Calculated properties

- gaseous PMe2(NHMe)⁺, doublet, cation of: dimethyl(methylamino)phosphine: ωB97X-D3(BJ) zero-point energy correction 3.579 eV
- bare W(110), reaction Hf(NEtMe)4 → C12H31HfN4* + H* (by C-H scission; Hf(NEtMe)4 = tetrakis(ethylmethylamido)hafnium) at a full inhibitor layer of bis(dimethylamino)dimethylsilane (bound by SiMe2(NMe2)2 → SiC4H12N* + C2H6N*; 1.3 per nm²), 1.48 nm² cell, gas at 10 Pa: transition-state theory on rev-vdW-DF2//r2SCAN+rVV10 (remark: not checked against measurements; a product has no bond to the surface, and might desorb; an unconfirmed saddle; assumes that the H is carried off; with estimated vibrations) log10 of the net rate per site in s⁻¹ at 150 °C, ignoring competing reactions -17.7, log10 of the net rate per site in s⁻¹ at 250 °C, ignoring competing reactions -15.7, log10 of the net rate per site in s⁻¹ at 350 °C, ignoring competing reactions -14.3
- Er-doped tetragonal (P42/nmc) Hf₀.₅Zr₀.₅O₂ with Er on 12.5% of cation sites and compensating vacancies on 3.12% of O sites, unstressed, disorder represented by a single Hf₁₄Zr₁₄Er₄O₆₂ quasirandom cell: DFT-PBEsol (remark: not checked against measurements) one third of the trace of the optical dielectric tensor 5.23
- Al₀.₇₅Sc₀.₂₅N:In (16.7 cat%), layered hexagonal structure with the layers fixed flat, unstressed, disorder represented by a single Al₂₈Sc₁₂In₈N₄₈ quasirandom cell: DFT (r2SCAN) (remark: not checked against measurements) a-axis lattice parameter 3.469 Å, lattice constant c 4.410 Å
- the gas-phase reaction SiHMe3 → SiHMe2 + Me: CCSD(T)//PBE0-D3(BJ) bond strength as the dissociation enthalpy at T = 298 K 379.6 kJ/mol
- AlN (aluminum nitride) in P6₃mc, Ga on Al's site at the threading mixed (a+c) dislocation, 1/3⟨11-23⟩(11̄00) slip system, dislocation line along [0001], lowest-energy core configuration found, 1 defect per 10.0 Å of dislocation length: DFT (r2SCAN) Ga nearest-neighbour distance at the dislocation core (q = 0) 1.96 Å, q_Löwdin(Ga) at the dislocation core, defect charge q = 0 0.81 e, distance of the lowest-energy site from the dislocation core centre, charge state 0 3.8 Å, excess Voronoi volume of its most stable site in the clean dislocation core, for charge state 0 15.1 %
- a-In-Ga-Zn-O (In:Ga:Zn = 10:1:1) containing an H_i defect: HSE06 (relaxed in HSE06) (remark: a learned potential made the glass; not checked against measurements; the RPA puts such levels lower in energy) standard deviation across samples of the (+1/-1) charge transition level, using the most stable site for each charge state (hydride only for charge -1) 0.11 eV
- GaN (wurtzite), In content 4.17% of cation sites, zero stress, one Ga₄₆In₂N₄₈ SQS supercell, coherent switching path through the planar layered-hexagonal structure: DFT (r2SCAN) (remark: not checked against measurements) ferroelectric switching barrier 488.4 meV per formula unit, total energy change on polarization reversal with the dopant configuration frozen 0.0 meV per formula unit, P_s along c (ΔP/2) 132.2 μC/cm²